3C-SiC:Al (F-43m, 1.56% of Si sites, [Al] = 7.6×10²⁰ cm⁻³), neutral dopants arranged periodically, fixed undoped r2SCAN cell, without spin-orbit interaction
functional: HSE06 on r²SCAN geometries
remark: this method missed its lab check
calculated change in the band gap on doping (between the host-like band edges): -0.060 eV

gas-phase reaction HfCpCl3 + SiH3OSiOSiH3 → Hf(SiCl(OSiH3)2)CpCl2, second reactant: a molecular model of a twofold Si, which is a silylene; surface modeled: silica
functional: ωB97X-D3(BJ)
Hf-Cl distance (reacting bond in the first reactant): 2.35 Å
Hf-Cl Mayer bond order (reacting bond in the first reactant): 1.10
Hirshfeld charge on the Hf in the first reactant: 0.56 e

wurtzite-structure AlN containing 16.7 at.% zinc and 16.7 at.% hafnium relative to total cations, (0001) thin film under 0% biaxial strain, one quasirandom Al<sub>32</sub>Zn<sub>8</sub>Hf<sub>8</sub>N<sub>48</sub> supercell
functional: DFT (PBEsol)
remark: not checked against measurements
lattice constant a: 3.219 Å
lattice constant c: 5.054 Å

gallium nitride (GaN), Ti interstitial
functional: r²SCAN with HSE06 band edges
remark: a lower state may be missing; an unsure finite-size correction
zero phonon line (hole capture at charge +2): 1.89 eV
relaxation energy (hole capture at charge +2): 0.83 eV
mean phonon energy (hole capture at charge +2): 61 meV
classical barrier to nonradiative capture (hole capture at charge +2): 0.34 eV
emission width at 300 K (hole capture at charge +2): 0.58 eV

4H-SiC in P63mc, vacancy of C, 4H polytype, charge +1, spin 1/2, on the quasi-cubic site of C, about Cs symmetry, nucleus: Si with 4 C at 1.88 to 1.89 Å, 5.1 Å from the atom with the most spin
functional: hybrid DFT (HSE06)
remark: the isotropic part lacks core polarization
isotropic ²⁹Si hyperfine coupling a: -14.1 MHz
axial ²⁹Si hyperfine coupling b (A∥ = a + 2b): -1.01 MHz

polar orthorhombic (Pca21) HfO2 with Ce on 6.25% of the cation sites, stress-free, one quasi-random Hf30Ce2O64 cell, uniform polarization reversal with oxygen crossing the cation planes, through Pbcm
functional: DFT (LDA)
remark: not checked against measurements
switching barrier: 159.0 meV per formula unit
energy of the reversed state relative to the start, with the dopants left in place: -0.1 meV per formula unit
spontaneous polarization (half the charge switched along c): 69.0 μC/cm²

wurtzite-type GaN substituted with calcium on 12.5% of the cation sites and compensating nitrogen vacancies on 4.17% of the nitrogen sites, fully relaxed Ga<sub>42</sub>Ca<sub>6</sub>N<sub>46</sub> supercell, one special quasi-random structure
functional: r²SCAN+rVV10
remark: not checked against measurements; the gap is narrow, which makes responses unsure
static permittivity perpendicular to c (at fixed strain): 11.52
static permittivity along c (at fixed strain): 14.78

hydroxylated (-111) face of monoclinic-phase HfO<sub>2</sub> bearing 2.3 terminal and 2.3 bridging OH groups per square nanometer, S atom (bonded to H and C, and to Hf of the surface; donating an H bond to O) of intact adsorbed MeSH, coverage 0.76 × 10¹⁴ cm⁻²
functional: r²SCAN on r²SCAN+rVV10 geometries
Bader charge of S (ground state): -0.18 e
Bader charge of S (with the core hole, counting its charge): -0.13 e
adsorbate's gain of Bader electrons with the core hole (which overstates the charge transfer): 0.22

2×1-reconstructed Si(100) with both atoms of each dimer terminated by one H apiece, reaction Si-H* + HfCp(OMe)3 → Si-OMe* + HfH(C5H5)(OMe)2 (HfCp(OMe)3 = (cyclopentadienyl)trimethoxohafnium), cell footprint 1.18 nm², gas pressure set to 10 Pa
functional: transition-state theory on r²SCAN+rVV10
remark: not checked against measurements
Arrhenius activation energy of desorption of the gaseous product (250 °C): 0.66 eV
log10 of the prefactor of desorption of the gaseous product in s⁻¹ (250 °C): 19.2
log10 of the rate constant of desorption of the gaseous product in s⁻¹ (250 °C): 12.9

gaseous InBr3(PMe3)⁻, doublet, anion of: tribromo(trimethylphosphine)indium
functional: ωB97X-D3(BJ)
In-Br distance (center to ligand): 2.696 Å
In-P distance: 2.629 Å
Br-In-Br angle: 118 degrees
smallest Br-In-P angle: 82 degrees
largest Br-In-P angle: 83 degrees

dehydrated amorphous SiO<sub>2</sub> with 1.4 free OH groups per nm² and strained, exposed Si atoms, reaction Si2H6 → SiH2(SiH3)* + H* (opening one of the surface's Si-O bonds), supercell area of 1.45 nm²
functional: r²SCAN+rVV10
remark: not checked against measurements; one patch of a glass that a learned potential made; the slab has a lower form
reaction energy (from the separated reactants to the adsorbed products): -1.69 eV

otherwise clean Si(001)-(2×1) with one subsurface Ge atom directly below the reaction site, reaction SiH2Cl* → SiH2* + Cl* (decomposition of an adsorbed fragment; the group's Cl moves to a surface Si atom that is three or more bonds from its site, and its Si atom bonds to a surface Si atom that is two bonds from its site) at the two atoms of one dimer (Si-SiH2Cl and Si-Cl), surface supercell of 2.36 nm²
functional: transition-state theory on HSE06-D3(BJ)//r²SCAN+rVV10
remark: r2SCAN+rVV10 missed its lab check on barriers; a state with two lone dangling bonds may have a lower, spin-polarized form
log10 of the rate constant of crossing the barrier in s⁻¹ (400 °C): 7.2
log10 of the rate constant of crossing the barrier in s⁻¹ (600 °C): 8.3
log10 of the rate constant of crossing the barrier in s⁻¹ (800 °C): 9.0
log10 of the rate constant of crossing the barrier in s⁻¹ (1000 °C): 9.4

Co adatom on a free-standing 1T-ZrS<sub>2</sub> monolayer with a nearest-neighbour S divacancy across the layer, one vacancy in the top and one in the bottom face
functional: HSE06+rVV10 on r²SCAN+rVV10 geometries
remark: not checked against measurements; the empty opening is metastable
barrier to pass through the sheet from where it lands: 1.42 eV

Sc-doped wurtzite GaN with Sc on 33.3% of cation sites, confined to alternate (0001) planes, fully relaxed Ga<sub>32</sub>Sc<sub>16</sub>N<sub>48</sub> supercell, single-domain
functional: r²SCAN+rVV10
remark: not checked against measurements
piezoelectric constant e33: 1.31 C/m²
piezoelectric constant e31: -0.43 C/m²
piezoelectric constant e15: -0.31 C/m²
piezoelectric constant e31,f of a clamped film: -1.04 C/m²

the reaction 8 Al(CH3CH(CH2)CH3)3(g) + RuCl2(CO)3(g) → RuAl6(s) + 2 AlCl(g) + 12 CH3CH(CH3)CH3(g) + 12 CH3C(CH2)CH3(g) + 3 CO(g)
functional: r²SCAN+rVV10//rev-vdW-DF2
remark: this method missed its lab check, putting depositions too far uphill
electronic reaction energy: 1.69 eV
reaction free energy with each gas at 1 bar (200 °C): -13.41 eV
reaction free energy with each gas at 1 bar (300 °C): -16.36 eV
reaction free energy with each gas at 1 bar (400 °C): -19.26 eV

gaseous FeBr(CO)4, name: bromotetracarbonyliron
functional: r²SCAN-D4//ωB97X-D3(BJ)
remark: not checked against measurements; the double hybrid and the other functionals disagree
vertical electron affinity: 2.05 eV
adiabatic electron affinity: 2.88 eV
anion vertical detachment energy: 3.54 eV